First-principles data

amorphous Al2SiO5, reaction Si-O + HF → Si-F + H-O of one molecule with one Si-O bond, at one 1.64 Å bond picked as typical, with the attacked Si bonded to 4 O, and the leaving O to 1 Si and 1 Al at an angle of 129° to the bond, in the product by r2SCAN+rVV10 (remark: a learned potential made the glass; the molecule splits at another bond first) -> Bader charge of the attacked Si 3.26 e, Bader charge of the leaving O -1.48 e, Bader charge of the molecule's F -0.87 e, Bader charge of the transferred H 0.65 e
H⁻ formation from gaseous RuH(CO)3 by electron-induced ion-pair dissociation, leaving Ru(CO)3⁺ by ωB97M-V//ωB97X-D3(BJ) (remark: not checked against measurements) -> thermochemical threshold energy at 0 K 9.18 eV
adsorbate-free Cu(111), C atom (bonded to H and 2 C; one of 2 alike) of intact adsorbed thiophene, θ = 1.14 nm⁻² by PBEsol ΔSCF on r2SCAN+rVV10 geometries (remark: its lab check passed, but had no case like this) -> core-level C 1s binding energy (from the Fermi level, calibrated to one measured line) 284.65 eV
Zr3Cu2Zn [Fd-3m], r2SCAN lattice parameters and atomic positions by r2SCAN + Boltzmann transport with a constant mean free path (remark: not checked against measurements) -> transverse orbital magnetoresistance Δρ/ρ (averaged over three axes, with field times mean free path at 100 T nm) 5.8 %, transverse orbital magnetoresistance Δρ/ρ (averaged over three axes, with field times mean free path at 1000 T nm) 100 %, longitudinal orbital magnetoresistance Δρ/ρ (averaged over three axes, with field times mean free path at 100 T nm) 2.6 %, longitudinal orbital magnetoresistance Δρ/ρ (averaged over three axes, with field times mean free path at 1000 T nm) 25 %
gas-phase DI channel e⁻ + CrOF3 → 2e⁻ + CrF3⁺ + O by r2SCAN-D4//ωB97X-D3(BJ) (remark: not checked against measurements) -> thermochemical threshold energy at 0 K 15.48 eV
InGaZnO4 (indium gallium zinc oxide) [P2/m], vacancy-lithium pair (v_O–Li_Zn), ordered cation arrangement, most stable geometry at each charge q by DFT-r2SCAN (remark: not checked against measurements) -> lowest principal value of the elastic dipole (positive if it expands the crystal) (charge -1, Fermi level at the valence band top) -5.7 eV, middle principal value of the elastic dipole (positive if it expands the crystal) (charge -1, Fermi level at the valence band top) -4.5 eV, highest principal value of the elastic dipole (positive if it expands the crystal) (charge -1, Fermi level at the valence band top) -2.0 eV
gas-phase reaction SnH3(SMe) → SnH3 + SMe by a collision-limit estimate on r2SCAN-D4//PBE0-D3(BJ) (remark: not checked against measurements) -> log10 of an upper bound on the high-pressure rate constant in s⁻¹ (200 °C) -12.1, log10 of an upper bound on the high-pressure rate constant in s⁻¹ (300 °C) -7.0, log10 of an upper bound on the high-pressure rate constant in s⁻¹ (400 °C) -3.3
CHCHCHCC/CoSi2(111) (Si-terminated) by optB88-vdW//rev-vdW-DF2 (remark: the same calculation in rev-vdW-DF2 missed its lab check) -> formation energy (against CH4(g) and H2(g)) 6.73 eV
gas-phase dissociative ionization e⁻ + Hf(NHMe)(OMe)3 → Hf(OMe)3⁺ + NHMe + 2 e⁻ by r2SCAN-D4//ωB97X-D3(BJ) (remark: not checked against measurements) -> thermochemical threshold energy at 0 K 9.91 eV
gas-phase dissociation tBuOH → tBu + OH, parent molecule: tert-butanol by B2GP-PLYP-D3(BJ)//ωB97X-D3(BJ) (remark: not checked against measurements) -> bond dissociation energy at 0 K 3.94 eV
baddeleyite-type hafnium dioxide, carbon-carbon pair (C_O–C_O), charge +2, on the O site with 3 Hf at 2.04 to 2.14 Å, atom: Hf with 5 O at 2.03 to 2.12 Å and 2 C at 2.34 to 2.35 Å, 2.3 Å from the defect by HSE06 ΔSCF on r2SCAN geometries (remark: such values missed their lab check, which had only other elements; the frozen core may make Hf's shifts 10 to 20% too large) -> core-level Hf 4f binding-energy shift (relative to the perfect crystal) 0.56 eV
ZnEt2 adsorbed on GaN(0001), with OH on three in four of the top Ga atoms and H2O on the rest, undissociated, 0.95 molecules/nm² by r2SCAN+rVV10 (remark: the slab has an unscreened polarization field; the surface is metastable, as it has a lower form) -> shortest bond from adsorbate Zn to surface O 2.13 Å, largest change in Zn-C bond length on adsorption 0.104 Å
an isolated pair of neutral Li and In atoms, lowest electronic state found, relative to the separate atoms by scalar-relativistic ωB97M-V (remark: not checked against measurements) -> interaction energy (1.4 Å apart) 7.315 eV, interaction energy (1.5 Å apart) 5.128 eV, interaction energy (1.6 Å apart) 3.566 eV, interaction energy (1.8 Å apart) 1.631 eV, interaction energy (2 Å apart) 0.592 eV, interaction energy (2.2 Å apart) -0.148 eV
gas-phase negative ion formation via e⁻ + GeO(OH) → Ge(OH)⁻ + O by CCSD(T)//ωB97X-D3(BJ) (remark: not checked against measurements) -> thermochemical threshold energy at 0 K 3.51 eV
gas-phase addition pathway from Ta((CH3)3CN)(N(CH3)2)3 + N2H4 to Ta((CH3)3CNH)(N(CH3)2)3(NH2NH) by PBE0-D3(BJ)//ωB97X-D3(BJ) (remark: not checked against measurements) -> reaction enthalpy at 298 K -58.3 kJ/mol
OH/NH-covered β-Si3N4(0001), with 6.0 OH nm⁻² and 6.0 NH nm⁻², reaction O-H* + Ru(cymene)(chd) → O-Ru(cymene)(chd·H)* (Ru(cymene)(chd) = (1,3-cyclohexadiene)(p-cymene)ruthenium), cell footprint 1.50 nm² by ωB97M-V//r2SCAN+rVV10 (remark: not checked against measurements; the slab has a lower form) -> reaction energy (from the separated reactants to the adsorbed products) -0.49 eV
F⁻ + Cr channel in DEA to gaseous CrF by r2SCAN-D4//ωB97X-D3(BJ) (remark: not checked against measurements) -> thermochemical threshold energy at 0 K 1.68 eV
Mo(110) with half a monolayer of O adsorbed at three-fold hollows in a (2×1) pattern, Si atom (in C6H16NSi; bonded to 2 H and N, and to O of the surface) of reacted SiH3(NiPr2) (split into C6H16NSi (on O) and H (on Mo)), θ = 0.89 nm⁻² by RPBE ΔSCF on r2SCAN+rVV10 geometries (remark: not checked against measurements; other products may be lower) -> core-level Si 2p3/2 binding-energy shift (relative to Si bonded to 3 H and N in gaseous SiH3(NiPr2), after adding the adsorbate-free surface's work function) -0.18 eV
Y2AlGe3 [Pnma], at the r2SCAN equilibrium geometry, lattice constants ordered b < a < c by LAK -> mean Fermi velocity 4.78 ×10⁵ m/s
the gas-phase dissociative ionization e⁻ + P(O)H2 → P(O)H + H⁺ + 2 e⁻ by ωB97M-V//ωB97X-D3(BJ) (remark: not checked against measurements) -> thermochemical threshold energy at 0 K 15.44 eV
TiSi2 (titanium disilicide) [Fddd], O atoms randomly occupying interstitial sites, 11.9 for every 100 atomic sites of the perfect crystal by r2SCAN on PBEsol geometries (remark: the interstitials may not be on their most stable site; not fully relaxed) -> density of states at the Fermi level 0.33 states/(eV atom)
gaseous Ge(vinyl)2⁺, doublet, cation of: divinylgermanium by ωB97X-D3(BJ) -> Ge-C distance (center to ligand) 1.897 Å, C-Ge-C angle 122 degrees
TiO2 in the rutile structure, (001) film strained to 50% of the lattice mismatch with RhO2, space group P42/mnm, ideal rutile axes with a ≤ b by r2SCAN+rVV10 (remark: not checked against measurements) -> lattice constant a 4.528 Å, lattice constant b 4.528 Å, lattice constant c 2.975 Å, volume per formula unit 30.50 Å³
H-covered Si(001)-2×1, with its top three layers of Ge, reaction H* + H* → H2(g) (recombinative desorption; both atoms leave one Ge atom) with both atoms from the first of two neighbouring top atoms that aren't dimerised (GeH-H and GeH-H), cell cross-section 2.36 nm² parallel to the surface by rev-vdW-DF2//r2SCAN+rVV10 (remark: not checked against measurements; includes a rearrangement after desorption) -> desorption energy of the gaseous product -0.27 eV
tetragonal (P42/nmc) Hf0.5Zr0.5O2 with Si on 6.25% of the cation sites, clamped to the polar phase's (001) plane at +2% biaxial strain, in its own lowest orientation, one quasi-random Hf15Zr15Si2O64 cell by HSE06 on r2SCAN+rVV10 geometries (remark: not checked against measurements; the tetragonal cell is distorted, and is tetragonal only on average) -> calculated band gap (counting any defect levels) 5.73 eV
tetragonal P42/nmc phase of Hf0.5Zr0.5O2 with La (12.5% of cation sites) and Ge (6.25% of cation sites), charge-balanced by vacancies on 3.12% of the O sublattice, fully relaxed Hf13Zr13La4Ge2O62 supercell, one special quasi-random structure by DFT (LDA) (remark: not checked against measurements; the tetragonal cell is distorted, and is tetragonal only on average) -> shortest edge of the pseudocubic cell 5.071 Å, middle edge of the pseudocubic cell 5.116 Å, longest edge of the pseudocubic cell 5.145 Å
tetragonal (P42/nmc) HfO2 with Al on 12.5% of the cation sites and compensating vacancies on 3.12% of the O sites, with the dopants filling adjacent cation planes in turn, normal to the polar phase's a axis, stress-free, Hf28Al4O62 cell by HSE06 on r2SCAN+rVV10 geometries (remark: not checked against measurements; the tetragonal cell is distorted, and is tetragonal only on average) -> calculated band gap (counting any defect levels) 6.10 eV
IrH(CO)4(ads) → Ir(CO)4(ads) + H(ads) on the Ir(111) surface by harmonic transition-state theory on rev-vdW-DF2 (remark: this method missed its lab check on barriers; a ligand is bound by another atom than usual; it probably has a faster way to split; only an estimate, as no saddle converged; a reactant or product has no intact minimum) -> log10 of the backward rate constant in s⁻¹ (300 °C, per site at unit coverages) 8.1
diamond cubic elemental silicon [Fd-3m], indium-boron pair (In_Si–B_Si), charge -1, spin 1/2, about C3v symmetry, nucleus: B with 3 Si at 2.04 Å and 1 In at 2.46 Å, part of the defect and with the most spin by PBEsol on HSE06 geometries -> isotropic ¹¹B hyperfine coupling a 15.4 MHz, axial ¹¹B hyperfine coupling b (A∥ = a + 2b) 10.8 MHz, quadrupole coupling eQVzz/h of ¹¹B 1.15 MHz, net spin on the atom (in its Voronoi cell) 0.191 electrons
α-Al2O3(0001), hydroxylated, 15.3 bridging OH groups/nm², reaction O-H* + SiH2(NEt2)2 → O-SiH2(NEt2)* + HNEt2 (first ligand exchange), cell cross-section 1.37 nm² parallel to the surface by ωB97M-V//r2SCAN+rVV10 (remark: not checked against measurements) -> adsorption energy before reaction (negative if bound) -0.86 eV, reaction energy (from the separated reactants to the separated products) -0.84 eV, reaction energy (from the separated reactants to the separated products, at the best site found) -1.15 eV, reaction energy (from the separated reactants to the adsorbed products, before desorption) -1.49 eV, desorption energy of the gaseous product 0.65 eV
pristine monoclinic ZrO2(-111), surface O atom (bonded to H and 2 Zr; 0.1 Å above the adsorbate-free surface's top heavy atom) beside reacted acetic acid (split into C2H3O2 (on Zr) and H (on O)), θ = 0.75 nm⁻² by PBEsol ΔSCF on r2SCAN+rVV10 geometries (remark: its lab check passed, but had no case like this; other products may be lower) -> core-level O 1s binding energy (from the vacuum level of the adsorbate-free surface, calibrated to one measured line) 536.65 eV, core-level O 1s binding-energy shift (relative to the substrate's own line) 1.31 eV
gas-phase dissociative electron attachment e⁻ + CuCp(NCMe) → CuCp⁻ + MeCN, NCMe: acetonitrile by ωB97M-V//ωB97X-D3(BJ) (remark: not checked against measurements; a structure keeps a stray imaginary mode) -> thermochemical threshold energy at 0 K 0.67 eV